Calculated properties

Formula & Space group & Case & Functional & Result \\
\hline
L12 TiIr3 & No. 221 & point defect Ag(Ti), 1 in 8 & mBEEF & DOS near EF (about ±0.4 eV) 0.777 states/eV per atom \\
ScRuSi & P-62m & Ga substituting for Si (9-fold site), 1 in 9 & rMS-RPBEl & DOS near EF (about ±0.4 eV) 0.261 states/eV per atom \\
U2Co2In & P4/mbm & Zr substituting for U, 1 in 12 & r²SCAN & DOS near EF (about ±0.4 eV) 1.586 states/eV per atom \\
intermetallic Nb6TaMo & No. 63 & - & r²SCAN & DOS near EF (about ±0.4 eV) 1.215 states/eV per atom; mixing energy relative to Nb3Mo and Nb3Ta in the I4/mmm structure 1.394 meV per atom \\